First-principles data

Task: estimate the HSE06 on r2SCAN geometries result for an O atom (bonded to 1 In and 3 Zn; 3.90 Å from the defect) at an O vacancy holding one H (charge +1; as H on metal; the missing O was bonded to 3 In and 1 Zn; nearest metals In at 2.1 Å, In at 2.1 Å, In at 2.5 Å, Zn at 2.7 Å and Ga at 3.1 Å) in amorphous InGaZnO4 (cooled at 3 K/ps) (remark: such values missed their lab check; a learned potential made the glass).
Answer: oxygen-17 quadrupolar coupling C_Q -2.04 MHz